Calculated properties

At the DFT-HSE06 level, the (0 1 0) orthorhombic Mg2Rh3Si surface (No. 65) (6.3 Å film) shows a computed band gap of 0.00 eV.

According to r2SCAN+D3(BJ), a freestanding sheet of monoclinic MoReS3Se (No. 10) (4 layers) has a work function of 4.37 eV.

At the PET-OMat-S (machine-learned potential) level, hexagonal CaC6 (No. 194) shows an energy of formation of -0.14 eV/atom.

According to PET-MAD-S 1.6 (machine-learned potential), monoclinic V3WRh8 (No. 12) has a transverse speed of sound in a polycrystal of 2.697 km/s and an elastic Debye temperature of 375.2 K.

According to r2SCAN+SOC, Au-site Cd in rhombohedral Y4AuCu2Zn (No. 166) (1 in 4) has a density of states within about 0.4 eV of the Fermi level of 0.652 states/eV per atom.

At the DFT (LDA) level, Te substituting for Se (next to 3 Cu and 1 Ti) in TiCu6GeSe8 (I-4m2) (1 in 16) (remark: doubtful: it includes the strain energy of another functional's geometry) shows a substitution energy of 0.65 eV.

At the DFT-HSE06 level, a film with its surfaces parallel to the (010) planes of Ba4Ag2N (about 12 Å thick (on the ordered crystal's own axes), with Pb for the outermost Ba) shows a computed band gap of 0.00 eV.

At the v2-sregTM level, Ti-site Cr in monoclinic TiS3 (No. 11) (1 in 8) shows a net spin moment of the cell of 2.006 μB and a largest spin moment on one atom of 2.172 μB.

At the MS1 level, the (0 1 0) monoclinic Ni3Si4 surface (No. 12) (3.6 Å film) shows a density of states within about 0.2 eV of the Fermi level of 0.382 states/eV per atom.

At the DFT-HSE06 level, the (1 0 0) monoclinic Ru2Rh3Pt4 surface (No. 12) (16.4 Å film) (remark: doubtful: it includes the strain energy of another functional's geometry) shows a surface energy of 2.97 J/m2.

At the DFT-PBEsol level, FeTi2O5 (Cmcm) shows a largest spin moment on one atom of 3.420 μB.

At the HISS level, the (0 0 1) orthorhombic LaCoGe2 surface (No. 63) (12.6 Å film) shows a work function of 3.85 eV.

At the DFT-PBEsol level, the (0 1 0) monoclinic LaYFe2CGe2 surface (No. 8) (6.0 Å film) shows a work function of 3.83 eV.

According to HSE12s, Y4Ru6SiGe9 (P-1) (close pair) has a computed gap between filled and empty levels of 0.000 eV.

According to DFT-r2SCAN, the neutral As vacancy (site 5 of 6) in triclinic In4GaBAs6 (No. 1) (36-atom cell) has a largest shift of a host atom of 0.934 Å.

According to DFT-PBEsol, the (0 1 0) orthorhombic Ti2TaNbO8 surface (No. 71) (9.9 Å film) has a computed band gap of 0.00 eV.

At the PET-OMat-S (machine-learned potential) level, rhombohedral Au2Cu3InSn6 (No. 148) shows a shear modulus (Hill average) of 11.50 GPa, a Young's modulus (Hill average) of 32.44 GPa, an elastic constant C11 of 73.49 GPa, an elastic constant C12 of 53.89 GPa, an elastic constant C13 of 47.73 GPa and an elastic constant C33 of 95.88 GPa.

At the DFT-HSE06 level, Ca4Bi4O8IBr3 (Cm) shows a computed band gap of 4.23 eV.

At the AM05 level, Pd7Cu2 (C2/m) shows a density of states within about 0.4 eV of the Fermi level of 1.264 states/eV per atom.

According to HSEsol, the (0001) hexagonal Fe3Si surface (No. 194) (4.1 Å film) has a density of states within about 0.2 eV of the Fermi level of 0.370 states/eV per atom, a spin polarisation near the Fermi level of -13.69 % and a largest spin moment on one atom of 3.019 μB.

According to DFT-HSE06, the (1 0 0) tetragonal MnCoSn4 surface (No. 97) (6.4 Å film) has a net moment of 0.80 μB/atom.

According to DFT-PBEsol, orthorhombic Sr2Bi2O5 (No. 62) has an energy of formation of -2.04 eV/atom.

According to DFT-HSE06, orthorhombic GeSi2 (No. 38) has a computed widest gap near the Fermi level of 0.854 eV and a computed gap between filled and empty levels of 0.854 eV.

According to DFT-r2SCAN, SnGeCSi5 (P222) has a volume of 19.0 Å³/atom.